Calculated properties

A Ru dopant on a Cu site (Ru_Cu) in orthorhombic SrCu2O3 [Cmmm] (sublattice concentration 1/12) was studied in MACE-MPA-0 (machine-learned potential), where its substitution energy E_sub equals 1.02 eV.
Within r2SCAN, a Cd dopant on a Si site (Cd_Si) in low cristobalite (silicon dioxide) (sublattice concentration 1/8) is found to have a total magnetization of the cell of 2 μ_B and a highest spin magnetic moment among all atomic sites of 0.493 μ_B.
Within PBEsol, a Mo dopant on an Al site (Mo_Al) (12-fold site) in cubic Fe5Al8 [I-43m] (sublattice concentration 1/16) is found to have a cell parameter a of 8.750 Å, an average of the 12 shortest interatomic distances from the doping site of 2.625 Å and a relative variation of the volume per atom of 0.847 %.
monoclinic TiSn3S3Se5 [Pm] was studied in r2SCAN+D3(BJ), where its me* equals 0.61 m_e.
Within MACE-MPA-0 (machine-learned potential), a neutral vacancy on the Ge sublattice (V_Ge) (site 3 of 11) in monoclinic Ge11Si [Pm] (supercell of 48 atoms, under silicon-rich conditions) is found to have a defect formation enthalpy ΔHf of 1.80 eV.
Within r2SCAN, monoclinic InAl2As3 [Cm] is found to have an orientationally averaged effective hole mass (harmonic average) of 0.232 m_e.
hexagonal Ba2Al [P-62m] was studied in MACE-MPA-0 (machine-learned potential), where its Hill shear modulus equals 4.47 GPa, its aggregate Young's modulus Y (VRH) equals 12.37 GPa, its elastic stiffness c11 equals 19.11 GPa, its elastic stiffness c12 equals 16.52 GPa, its elastic stiffness c13 equals 15.88 GPa and its elastic stiffness c33 equals 25.57 GPa.
Within OFR2, a neutral vacancy on the Pd sublattice (V_Pd) (site 1 of 5) in tetragonal MgMnPd14 [P4/mmm] (supercell of 32 atoms) is found to have an average DOS within approximately ±0.4 eV of the Fermi level of 1.163 states/eV per atom, a spin polarization near EF of -2.08 % and a highest spin magnetic moment among all atomic sites of 4.054 μ_B.